We ran HISS + transition-state theory with r²SCAN prefactors on missing oxygen atom in amorphous In-Ga-Zn oxide with In, Ga and Zn in the atomic ratio 1:1:2 (162-atom supercell, sample 2) (remark: a learned potential made the glass; not checked against measurements) and found that its log10 of the diffusion pre-exponential factor D<sub>0</sub> in cm²/s, charge state +2, 100 to 400 °C is -1.7.

We ran PBEsol on HSE06 geometries on Ca on Al's site next to Zr on Al's site in wurtzite AlN (space group P63mc) (charge -1, spin 1/2, about Cs symmetry, nucleus: Zr with 5 N at 2.07 to 2.73 Å, part of the defect and with the most spin) (remark: hardly checked against measurements for such a metal; the orbital term is left out, and may be large; the isotropic part lacks core polarization) and found that its b(⁹¹Zr) (axial hf coupling, A∥ = a + 2b) is -11.6 MHz.

When gaseous ScCl2(NiPr2) (name: dichloro(diisopropylamido)scandium) is calculated with PBE0-D3(BJ)//ωB97X-D3(BJ) (remark: not checked against measurements), the vertical IP is 8.05 eV, the adiabatic ionization energy (AIE) is 7.60 eV, the vertical EA is 0.23 eV, the EA (adiabatic) is 0.96 eV and the E(neutral) − E(anion) at the anion's equilibrium geometry is 1.35 eV.

We ran DD-PBE0 on HSE06 geometries on a pair made of N at the O position and a missing O atom (N<sub>O</sub>–V<sub>O</sub>) in zircon-type ZrSiO<sub>4</sub> (charge +2, spin 1/2, about Cs symmetry, nucleus: O with 1 Si at 1.63 Å and 2 Zr at 2.15 to 2.21 Å, 2.97 Å from the atom with the most spin, mean of 2 alike) (remark: the sign means little, as η is near 1) and found that its nuclear quadrupole coupling constant of ¹⁷O is -2.62 MHz.

When a pair made of W at the In position and a missing Ga atom (W<sub>In</sub>–V<sub>Ga</sub>) in monoclinic InGaZnO<sub>4</sub> (space group P2/m, #10) (cation-ordered model, 6-fold O-coordinated In site, mean neighbour distance 2.19 Å, spin moment 2 μB at charge +2 and 1 μB at charge +1) is calculated with HISS (remark: from an extrapolated curve; such barriers missed their lab check, and real ones can be far lower), the electron capture barrier E<sub>b</sub> (classical, CCD, initial charge state q = +2) is 0.35 eV and the classical hole trapping barrier from configuration-coordinate potential energy curves, defect charge +1 before capture is 0.00 eV.

We ran r²SCAN+rVV10 on (001)-oriented polar orthorhombic Hf<sub>0.5</sub>Zr<sub>0.5</sub>O<sub>2</sub> (space group Pca2_1) between short-circuited (110)-oriented vanadium electrodes (single-domain cation-ordered film of 8 cation layers, sharp interfaces, bcc V electrodes strained to the film lattice, P relative to cubic fluorite) (remark: this method missed its lab check; includes any change in the interface's bonding) and found that its Δφ<sub>Bn</sub> on switching P from pointing toward the electrode to pointing away from it is 0.47 eV and its effective screening length is 0.042 Å.

When an O atom (bonded to 2 In and 1 Ga; 3.02 Å from the defect) at an O vacancy holding one H (charge +1; as H on metal; the missing O was bonded to 3 Ga; nearest metals Ga at 1.8 Å, Ga at 2.0 Å, Ga at 2.5 Å, Ga at 3.4 Å and In at 3.6 Å) in amorphous indium gallium zinc oxide with an atomic ratio of In:Ga:Zn = 1:4:1 is calculated with DFT-r2SCAN (remark: such values missed their lab check; a learned potential made the glass), the ¹⁷O QCC (C_Q) is 5.86 MHz and the electric field gradient asymmetry parameter is 0.60.

When H<sub>2</sub>O* dissociating to OH* + H* on Al/Cu-terminated η2-CuAl(001) (b < c < a) is calculated with rev-vdW-DF2 (remark: this method missed its lab check), the barrier height from the adsorbed reactant to the transition state is 0.42 eV and the transition-state energy relative to the gas-phase reactant is -0.34 eV.

We ran r²SCAN+rVV10 on a Si atom (in C3H9Si; bonded to 3 C, and to Ge of the surface) of the adsorbed product of the step Ge-H* + SiMe3(NMe2) → Ge-SiMe3* + HNMe2 on Ge(111), with one H on each top Ge atom (coverage 0.80 per nm²) (remark: the product may have lower forms) and found that its bond distance R(Si–C) is 1.87 Å, its interatomic distance of the Si-Ge bond (adsorbate to substrate) is 2.42 Å and its height above the topmost non-hydrogen atom of the adsorbate-free surface is 2.6 Å.

We ran RPBE + defect scattering theory on a pair made of the C interstitial and a missing Sc atom (C<sub>i</sub>–V<sub>Sc</sub>) in cubic Al<sub>3</sub>Sc (space group Pm-3m, #221) (remark: not checked against measurements; probably only metastable against splitting into two defects) and found that its dilute-limit defect resistivity per at.% is 21.6 μΩ cm per at.%.

We ran DD-RSH-CAM on Sc on Zn's site in MgZn3Se4 (space group P-43m) (an ordered alloy) (remark: a further charge may be stable; this method missed its lab check) and found that its maximum stable charge state, q<sub>max</sub> is 1 e and its q<sub>min</sub> (lowest stable charge state) is 0.00 e.

We ran r²SCAN with a full core hole on an O atom (neighbours Zn at 1.86 Å (which has 4 O), Zn at 1.89 Å (4 O), Zn at 1.89 Å (4 O)) in amorphous indium gallium zinc oxide with an atomic ratio of In:Ga:Zn = 1:3:6 (pristine structure from quench run 7, 1 eV line broadening, absolute energy scale set by the measured peak of ZnO) (remark: not checked against measurements; a learned potential made the glass) and found that its σ<sub>peak</sub> (O K-edge absorption, 1st of 4 peaks) is 0.78 Mb, its O K-edge XAS intensity at the top of peak 2 of 4 (as a cross section) is 0.99 Mb, its photoabsorption cross-section σ at the 3rd of 4 O K-edge peaks is 0.49 Mb and its photoabsorption cross-section σ at O K-edge peak 4 of 4 is 0.45 Mb.